Q: What does r²SCAN+rVV10 shifted to the HSE06 gap give for K2AuBr2Cl2 [Fmmm]?
A: The refractive index along the a axis at 589 nm is 1.67, the refractive index for 589 nm light polarised parallel to the b-axis is 1.50 and the n (E ∥ c, λ = 589 nm) is 1.09.